DFT results

## F-terminated amorphous Al2O3 (7.2 F nm⁻²), surface Al atom (bonded to 2 F and 2 O, and to F of the adsorbate; 1.0 Å below the adsorbate-free surface's top heavy atom) beside reacted F2 (split into 2 × F (on Al)), coverage 0.90 per nm²
HSE06 ΔSCF on r²SCAN+rVV10 geometries results
remark: its lab check passed, but had no case like this; one small patch, and a learned potential made the glass; the surface is metastable, as it has a lower form; other products may be lower
aluminum 2p3/2 core-electron binding energy shift (ΔCEBE) from the same level in the substrate: 0.37 eV

## clean (10-10) surface of AlN, surface Al atom (bonded to H and 3 N; 0.1 Å above the adsorbate-free surface's top heavy atom; one of 2 alike) beside reacted Si2H6 (split into H4Si2 (on N) and 2 × H (on Al)), coverage 1.08 per nm²
PBEsol ΔSCF on r²SCAN+rVV10 geometries results
remark: its lab check passed, but had no case like this; other products may be lower
aluminum 2p3/2 core-electron binding energy shift (ΔCEBE) from the same level in the substrate: 0.33 eV

## hydroxylated monoclinic ZrO2(-111), with 4.5 bridging OH per nm², Al atom (bonded to 3 Cl, and to 2 O of the surface) of intact adsorbed AlCl3, coverage 0.75 per nm²
PBEsol ΔSCF on r²SCAN+rVV10 geometries results
remark: not checked against measurements; a bond of the surface opens
ΔE_B(Al 2p3/2) relative to Al bound to 3 Cl in AlCl3(g): -3.38 eV